First-principles data

crystal & symmetry & system & theory & remark & result \\
\hline
SnCu3O4 & No. 10 & at 1.5 GPa & WC & - & net magnetization 0.1 μB per atom \\
Sr2TiNbO6 & No. 123 & +2.25% shear strain between [110] and [001] & PBEsol & - & avg. NN distance r_NN 2.133 Å; shortest Sr nearest-neighbour distance 2.770 Å; longest Sr bond length in the first coordination shell 2.833 Å \\
InAl2BP4 & No. 156 & - & TPSS & doubtful: the gap is so narrow that the bands may be crossed or inverted & calculated minimum vertical band gap 0.045 eV \\
Cs4SeS4 & No. 215 & +3% biaxial strain in the (111) plane & HSE06@PBE & - & calculated minimum vertical band gap 2.027 eV \\
Al3GaAs4 & P-43m & - & PBEsol+D3(BJ) & - & CBM effective mass 0.14 m₀ \\
Na2La2Sn3O10 & No. 139 & - & LDA & - & CBM effective mass 0.27 m₀ \\
Sn3GeS8 & - & freestanding sheet, +3% uniaxial strain along a shortest lattice vector, other dimensions held & r2SCAN & - & E_vac − E_CBM 5.6 eV \\
PdIn & No. 221 & - & PBE & - & density of states N(E) averaged over approximately E_F ± 0.2 eV 0.387 states/eV per atom; average Fermi velocity 9.595 10⁵ m/s \\
Ga8P7As & No. 146 & -1% biaxial strain in the (0001) plane & HSE06@PBE & - & calculated minimum vertical band gap 0.721 eV \\
LaYAl2O6 & No. 155 & +3.6% uniaxial strain along [11-20], other dimensions held & PBE0+D3(BJ)-ATM & doubtful: the cells may differ in a second way, such as a distortion that only some of them made, so their differences needn't come from the stated change & calculated minimum vertical band gap 6.622 eV \\
MnFeP2Se6 & - & sheet & PBE & - & maximum local spin moment 4.130 μB \\
As4S3Se3 & - & sheet, on the lattice of Sb4S3Se3 & TPSS & doubtful & E_vac − E_CBM 5.2 eV \\